First-principles data

At the r2SCAN+rVV10 level, melt-quenched amorphous Al₀.₆₉La₀.₃₁O₁.₅ (remark: a learned potential made the glass; this method failed its lab check; its conductivities tend to be low) shows a κAF(300 K) of 0.904 W m⁻¹ K⁻¹ and a thermal diffusivity α at 300 K of 0.408 mm²/s.
At the r²SCAN level, a-Fe₀.₆₇Ta₀.₀₅B₀.₂₂C₀.₀₆ (remark: a learned potential made the glass) shows a density ρ of 8.00 g/cc.
According to r2SCAN with HSE06's shift, melt-quenched amorphous Si₀.₅₃O₀.₁H₀.₃₇ (density 1.941 g/cm³) (remark: a learned potential made the glass; this method failed a lab check: refractive index) has a n at 633 nm of 2.832.
At the r2SCAN with HSE06's shift level, amorphous Ge40Si13Se47 (remark: a learned potential made the glass) shows a n at 1550 nm of 3.251.
According to r²SCAN, a-Co₀.₅₆W₀.₁₃B₀.₃₁ (remark: a learned potential made the glass) has a harmonic vibrational heat capacity per unit mass at 500 K of 0.382 J/g·K and a harmonic vibrational heat capacity per unit mass at 600 K of 0.391 J/g·K.
According to r2SCAN+rVV10, melt-quenched amorphous Hf₀.₆₇Sc₀.₃₃O₁.₈₃₅ (remark: a learned potential made the glass) has a density ρ of 7.841 g/cc, a modulus of elasticity of 138.917 GPa, an average coordination number of the cations of 6.310, an average bond length of 2.107 Å and a ΔE_form of -3.747 eV/atom.
At the r2SCAN+rVV10 level, melt-quenched amorphous Al₀.₃₉La₀.₃₇Mg₀.₂₄O₁.₃₈ (remark: a learned potential made the glass; this method failed its lab check; its conductivities tend to be low) shows a kAF (T = 100 K) of 0.406 W m⁻¹ K⁻¹, a kAF (T = 150 K) of 0.583 W m⁻¹ K⁻¹, a kAF (T = 200 K) of 0.709 W m⁻¹ K⁻¹, a kAF (T = 250 K) of 0.796 W m⁻¹ K⁻¹, a kAF (T = 400 K) of 0.932 W m⁻¹ K⁻¹ and a kAF (T = 500 K) of 0.974 W m⁻¹ K⁻¹.
At the r2SCAN+rVV10 level, melt-quenched amorphous Li₂O–GeO₂ (20 mol% Li₂O, 80 mol% GeO₂) (remark: a learned potential made the glass) shows an average Z*(Ge) of 3.31 e, an average Z*(Li) of 1.10 e and an average Z*(O) of -1.71 e.